Computed values

1. a Si dangling bond (backed by three O) near the interface of SiO2 on Si0.5Ge0.5(001) strained to Si, 3.6 Å into the amorphous SiO2 from interface 2, total charge 0, reaction: Si-H + HCl → Si-Cl + H2: r2SCAN+rVV10 (remark: one path at one site in one model; not checked against measurements) reactant-state energy measured from the neutral passivated site and a gas-phase HCl molecule at infinite separation -0.33 eV, energy of the transition state with respect to a lone neutral passivated site and a free HCl molecule 1.24 eV, reaction energy ΔEr with non-interacting reactants and non-interacting products -1.03 eV
2. unsaturated bond on a Si atom bonded to three O atoms, close to the interface of SiO2 on Si(110), 4.3 Å into the amorphous SiO2 from interface 2, total charge 0, reaction: Si-H + HCl → Si-Cl + H2: HISS (remark: one path at one site in one model; the reactants have a lower arrangement; not checked against measurements) reactant-state energy measured from the neutral passivated site and a gas-phase HCl molecule at infinite separation 1.15 eV